DFT (r2SCAN) gives a (11-20)-oriented surface of Bi1 Ga1 O6 Te1 (P312, #149) (terminated by 2 O, with O beneath) a surface energy of 1.2 J m-2.

DFT (r2SCAN) gives a (130)-oriented surface of N2 Si1 Ti4 (Cmcm, #63) (Si-terminated, with Ti beneath) a perpendicular relaxation of the outermost silicon atoms away from the slab's central plane of 0.20 angstrom.

r²SCAN with HSE06 band edges gives a Sn dopant on an In site in In1 O4 Sb1 (P21/c, #14) an E(+/0) - E_VBM of 2.71 eV and an E_CBM - E(+/0) of 0.02 eV.

DD-RSH-CAM gives N on O's site in NdMoO4Br (P-1) (site 2i at 0.19 0.43 0.7) (remark: further charges may be stable; 4f levels left out) an E(+/0) - E_VBM of 0.68 eV, an E_CBM - E(+/0) of 3.63 eV, an E(0/-) - E_VBM of 1.13 eV and an E_CBM - E(0/-) of 3.17 eV.

DFT (r2SCAN) gives a (01-15)-oriented surface of Au1 Co1 S2 (R-3m, #166) (terminated by half a plane of Au, with S beneath) a surface energy of 0.9 J m-2.

r²SCAN with HSE06 band edges predicts that a native Mo interstitial in La6 Mo1 O12 (R-3, #148) (at the chemical potential limit most favorable to the defect) (remark: further charges may be stable) has a charge-state +6 formation energy (E_F at the VB maximum) of -11.97 eV, a charge-state +5 formation energy (E_F at the VB maximum) of -10.16 eV, a charge-state +4 formation energy (E_F at the VB maximum) of -8.14 eV, a charge-state +3 formation energy (E_F at the VB maximum) of -5.61 eV and a charge-state +2 formation energy (E_F at the VB maximum) of -2.95 eV.

DFT (r2SCAN) predicts that a (10-1)-oriented surface of Cu1 F2 O3 W1 (P21/m, #11) (terminated by 2 F, with W beneath, from the bulk band edges) has an EA of 5.9 eV.

DFT (r2SCAN) predicts that a random solid solution of Ga1.5Co0.5O3 (C2/m, #12) has a mixing energy of 24.1 meV/atom, an alloy interaction parameter of 0.322 eV per shared site, a volumetric mass density of 5.86 g/cm3 and a (V − V_Vegard)/V_Vegard of 0.4 %.